Computed values

fluorinated m-HfO₂(1̄11) with 18.3 F/nm², top Hf atom (originally bonded to already come out onto the surface, 6.3 Å from its site, and has 6 F) carrying 1 I (the surface has 1 F fewer), 1.31 nm² supercell with the surface rebuilt
functional: r2SCAN+rVV10
remark: the surface has many rebuilt forms, and lower ones may exist; the surface is metastable, as it has a lower form
q_Bader(Hf): 2.70 e
Δz(Hf), outward positive: -0.01 Å
shortest Hf–surface bond length: 2.17 Å
number of bonds still linking the Hf atom to the surface: 3